r²SCAN + spin-orbit coupling run on BBiS4Sr in P21/m, no. 11 finished: spin-splitting energy ΔE (VB) = 0.00 meV, valence-band spin-splitting coefficient α = 0.00 eV Å, spin-splitting energy ΔE (CB) = 0.00 meV, conduction-band spin-splitting coefficient α = 0.00 eV Å